DFT results

Sc2Co3Cu2Au2 in Fmm2; MACE-MPA-0 (machine-learned potential); maximum phonon frequency at Γ (simulation cell): 231.7 cm⁻¹
monoclinic Cd3SSe2 in Cc, #9, As replacing S, substitution level 1/6; r2SCAN+D3(BJ); net μ_spin per cell: 1 Bohr magnetons; maximum local spin moment: 0.336 Bohr magnetons